Computed values

compound; symmetry; theory; result
Ge₂Si₅H₂; Cmcm, no. 63; r²SCAN+D4; "density ρ 2.88 g/cm3; energy above the lowest-energy combination of other phases 26 meV per atom"
YCu₈; Immm, no. 71; r²SCAN; "density ρ 8.16 g/cm3; energy above the lowest-energy combination of other phases 9 meV per atom; cohesive energy (E_coh) 4.04 eV/atom; N(EF) 0.42 per eV per atom"
Hf₁₂TlPbGe₄C₆; P6̄, no. 174; r²SCAN; "density ρ 12.22 g/cm3; energy above the lowest-energy combination of other phases 55 meV per atom; cohesive energy (E_coh) 6.76 eV/atom; N(EF) 0.29 per eV per atom"
Mg₂CdO₃; P3̄m1, no. 164; r²SCAN; "density ρ 5.51 g/cm3; energy above the lowest-energy combination of other phases 56 meV per atom; cohesive energy (E_coh) 4.52 eV/atom"
MgAuAl; F4̄3m, no. 216; r²SCAN; "density ρ 6.95 g/cm3; energy above the lowest-energy combination of other phases 65 meV per atom; cohesive energy (E_coh) 3.36 eV/atom; N(EF) 0.38 per eV per atom"
Co16Al14SiB; Cmmm; r²SCAN; "density ρ 6.38 g/cm3; energy above the lowest-energy combination of other phases 51 meV per atom; cohesive energy (E_coh) 4.75 eV/atom; N(EF) 0.26 per eV per atom"
HfTi₂Ru₂Ir; P3̄m1, no. 164; r²SCAN; "density ρ 12.04 g/cm3; energy above the lowest-energy combination of other phases 64 meV per atom; cohesive energy (E_coh) 6.75 eV/atom; N(EF) 0.53 per eV per atom"
Ca2MgSnTe4; R-3m; r²SCAN+rVV10; "density ρ 4.98 g/cm3; energy above the lowest-energy combination of other phases 47 meV per atom; cohesive energy (E_coh) 3.71 eV/atom"
TiGe₂F₈; C2/m, no. 12; r²SCAN+U+rVV10; "density ρ 3.67 g/cm3; energy above the lowest-energy combination of other phases 31 meV per atom"
nickel(II) pyrovanadate; P2₁/c, no. 14; r²SCAN+rVV10; "density ρ 4.53 g/cm3; energy above the lowest-energy combination of other phases 1 meV per atom; cohesive energy (E_coh) 5.72 eV/atom"
Bi₂W₃O₁₂; P6₃, no. 173; r²SCAN+U+rVV10; "density ρ 6.91 g/cm3; energy above the lowest-energy combination of other phases 71 meV per atom"
Cd₄PoSe₃; I4̄2m, no. 121; r²SCAN; "density ρ 6.01 g/cm3; energy above the lowest-energy combination of other phases 18 meV per atom; cohesive energy (E_coh) 2.40 eV/atom"
Ti28Au12Si2C21; P-3; r²SCAN; "density ρ 8.38 g/cm3; energy above the lowest-energy combination of other phases 22 meV per atom; cohesive energy (E_coh) 6.23 eV/atom; N(EF) 0.39 per eV per atom"
Ca₂Sc₂O₅; Pnma, no. 62; r²SCAN+rVV10; "density ρ 3.43 g/cm3; energy above the lowest-energy combination of other phases 97 meV per atom; cohesive energy (E_coh) 6.57 eV/atom"
Sc₂TiN₃; I4/mmm, no. 139; r²SCAN; "density ρ 4.67 g/cm3; energy above the lowest-energy combination of other phases 22 meV per atom; cohesive energy (E_coh) 6.60 eV/atom; N(EF) 0.23 per eV per atom"
WTeSe; P2₁/m, no. 11; r²SCAN+rVV10; "density ρ 9.04 g/cm3; energy above the lowest-energy combination of other phases 14 meV per atom; cohesive energy (E_coh) 4.88 eV/atom; N(EF) 0.20 per eV per atom"